At the MACE-MPA-0 (machine-learned potential) level, NiAs-type titanium arsenide (+4.5% shear strain between [11-20] and [1-100]) shows a strain energy of 8.151 meV/atom and a shear stress component of 3.128 GPa.

According to PET-MAD-S 1.6 (machine-learned potential), ScInAl2N4 [P-4m2] (-2.4% biaxial strain in the (100) plane) has a strain energy of 16.14 meV/atom and an average of the two in-plane principal stresses (tension taken as positive) of -8.635 GPa.

At the PBEsol level, Mg3Te2S [Cc] (+0.75% biaxial strain in the (001) plane) shows a strain energy of 0.743 meV/atom and an average of the two in-plane principal stresses (tension taken as positive) of 0.540 GPa.

According to r2SCAN, Ca2SnO4 [Pbam] (-3% biaxial strain in the (001) plane) has a strain energy of 20.29 meV/atom and an average of the two in-plane principal stresses (tension taken as positive) of -8.551 GPa.